[B2GP-PLYP-D3(BJ)//ωB97X-D3(BJ)] gas-phase ion-pair formation e⁻ + CH2Ph → Ph⁺ + CH2⁻ + e⁻, parent molecule: benzyl radical (remark: not checked against measurements; spin-contaminated): thermodynamic threshold energy at 0 K = 12.74 eV
[CCSD(T)//ωB97X-D3(BJ)] gas-phase dissociative electron attachment e⁻ + SnMe2Br → SnMe2⁻ + Br (remark: not checked against measurements): thermodynamic threshold energy at 0 K = 1.62 eV
[r2SCAN-D4//ωB97X-D3(BJ)] gas-phase dissociative ionization e⁻ + SnCl3(OtBu) → SnCl2(OtBu) + Cl⁺ + 2 e⁻ (remark: not checked against measurements): thermodynamic threshold energy at 0 K = 16.53 eV
[r2SCAN-D4//ωB97X-D3(BJ)] gas-phase reaction e + MgH2 → MgH + H⁺ + 2e (remark: not checked against measurements): thermodynamic threshold energy at 0 K = 16.45 eV
[ωB97M-V//ωB97X-D3(BJ)] gas-phase dissociative ionization e⁻ + tBu → Me2C=CH2⁺ + H + 2 e⁻, parent molecule: tert-butyl radical (remark: not checked against measurements): thermodynamic threshold energy at 0 K = 10.44 eV
[CCSD(T)//ωB97X-D3(BJ)] the gas-phase dissociative electron attachment e⁻ + InCl(OH2) → In(OH2) + Cl⁻ (remark: not checked against measurements): thermodynamic threshold energy at 0 K = 1.07 eV
[CCSD(T)//ωB97X-D3(BJ)] gas-phase ion-pair formation e⁻ + PH(tBu) → P(tBu)⁺ (rearranged) + H⁻ + e⁻ (remark: not checked against measurements): thermodynamic threshold energy at 0 K = 9.84 eV
[PBE0-D3(BJ)//ωB97X-D3(BJ)] the gas-phase dissociative electron attachment e⁻ + Ti(SiH3)Cl3 → TiCl3⁻ + SiH3 (remark: not checked against measurements): thermodynamic threshold energy at 0 K = -0.42 eV
[r2SCAN-D4//ωB97X-D3(BJ)] the gas-phase dissociative electron attachment e⁻ + HfF4(PH3) → HfF4⁻ + PH3 (remark: not checked against measurements): thermodynamic threshold energy at 0 K = -0.02 eV
[ωB97M-V//ωB97X-D3(BJ)] dissociative ionization of gaseous Se(NH2)2 to Se(NH2)⁺ + NH2 + 2e⁻ by electron impact (remark: not checked against measurements; spin-contaminated): thermodynamic threshold energy at 0 K = 10.83 eV
[CCSD(T)//ωB97X-D3(BJ)] the gas-phase dissociative electron attachment e⁻ + InMe(tBu) → In(tBu) + CH3⁻ (remark: not checked against measurements): thermodynamic threshold energy at 0 K = 1.07 eV
[CCSD(T)//ωB97X-D3(BJ)] dissociative (e,2e) reaction of gas-phase TaO leading to O⁺ and atomic Ta (remark: not checked against measurements; some of this molecule's thresholds have a large triples correction; includes a large, rough spin-orbit shift; an atom's spin-orbit lowering may be too small): thermodynamic threshold energy at 0 K = 21.49 eV
[r2SCAN-D4//ωB97X-D3(BJ)] the gas-phase dissociative ionization e⁻ + Si(iBu)Cl3 → SiCl3⁺ + iBu + 2 e⁻ (remark: not checked against measurements): thermodynamic threshold energy at 0 K = 11.50 eV
[B2GP-PLYP-D3(BJ)//ωB97X-D3(BJ)] gas-phase dissociative electron attachment e⁻ + HfF3(NMe2) → HfF3 + NMe2⁻ (remark: not checked against measurements): thermodynamic threshold energy at 0 K = 3.73 eV
[PBE0-D3(BJ)//ωB97X-D3(BJ)] gas-phase dissociative ionization e⁻ + ZrF2(NMe2)2 → ZrF(NMe2)2⁺ + F + 2 e⁻ (remark: not checked against measurements): thermodynamic threshold energy at 0 K = 12.37 eV
[PBE0-D3(BJ)//ωB97X-D3(BJ)] gas-phase dissociative ionization e⁻ + InCl3(NCMe) → InCl3⁺ + MeCN + 2 e⁻, NCMe: acetonitrile (remark: not checked against measurements): thermodynamic threshold energy at 0 K = 11.74 eV
[ωB97M-V//ωB97X-D3(BJ)] gas-phase dissociative electron attachment e⁻ + In(OiPr)2 → In(OiPr)⁻ + OiPr (remark: not checked against measurements): thermodynamic threshold energy at 0 K = 1.05 eV
[B2GP-PLYP-D3(BJ)//ωB97X-D3(BJ)] dissociative electron attachment to gas-phase PClBr2 yielding Cl⁻ and PBr2 (remark: not checked against measurements): thermodynamic threshold energy at 0 K = -0.38 eV
[r2SCAN-D4//ωB97X-D3(BJ)] the gas-phase dissociative electron attachment e⁻ + GeCl2(OMe) → GeCl2⁻ + OCH3 (remark: not checked against measurements): thermodynamic threshold energy at 0 K = 0.17 eV
[PBE0-D3(BJ)//ωB97X-D3(BJ)] reaction SiH2(CO)(g) + e⁻ → SiH(CO)⁺(g) + H(g) + 2e⁻ (remark: not checked against measurements): thermodynamic threshold energy at 0 K = 11.21 eV
[ωB97M-V//ωB97X-D3(BJ)] Br atom elimination from VBr4 upon gas-phase electron capture to leave the VBr3⁻ anion (remark: not checked against measurements; unsure, as CCSD(T) disagrees): thermodynamic threshold energy at 0 K = -1.23 eV
[r2SCAN-D4//ωB97X-D3(BJ)] gas-phase ion-pair formation e⁻ + ZrCpCl2 → ZrCl2⁺ + Cp⁻ + e⁻ (remark: not checked against measurements): thermodynamic threshold energy at 0 K = 10.09 eV
[ωB97M-V//ωB97X-D3(BJ)] gas-phase dissociative electron attachment e⁻ + SbCl2(SMe) → SbCl2⁻ + SMe (remark: not checked against measurements; a ground state's spin is unsure): thermodynamic threshold energy at 0 K = 0.61 eV
[CCSD(T)//ωB97X-D3(BJ)] gas-phase dissociative electron attachment e⁻ + AlEt → Al + C2H5⁻ (remark: not checked against measurements): thermodynamic threshold energy at 0 K = 2.99 eV